Calculated properties

[r2SCAN meta-GGA] GaSbO4 (P21/c): electron mass (along [101]) = 0.23 m_e, electron mass (along [10−1]) = 0.29 m_e, electron mass (along b) = 0.29 m_e
[r2SCAN+rVV10] monoclinic NpCeRb2S4 (P2/m): electron mass (at 15° from [10−1]) = 0.66 m_e, electron mass (along b) = 0.80 m_e, electron mass (at 10° from [101]) = 0.83 m_e
[r2SCAN+rVV10] orthorhombic Ga2Rb2P2S9 (Pmn2_1): electron mass (along a) = 0.55 m_e, electron mass (along c) = 5.8 m_e
[r2SCAN meta-GGA] monoclinic Gd5O10Te2Br3 (C2/m): electron mass (along b) = 0.52 m_e, electron mass (at 6° from the normal to the ab plane) = 5.8 m_e, electron mass (at 6° from a) = 46 m_e
[r2SCAN meta-GGA] tetragonal NbPaK2O6 (P4mm): electron mass (in the ab plane) = 2.8 m_e, electron mass (along c) = 38 m_e
[r2SCAN meta-GGA] monoclinic BeCaTeO5 (C2/c): electron mass (at 4° from a) = 0.58 m_e, electron mass (across that direction) = 0.65 m_e
[r2SCAN+rVV10] monoclinic Pu2TlRbCl8 (P2/m): electron mass (along b) = 30 m_e
[r2SCAN+rVV10] orthorhombic Ca2Cs3Br3Cl4 (Immm): electron mass (along b) = 0.43 m_e, electron mass (along a) = 0.43 m_e, electron mass (along c) = 0.53 m_e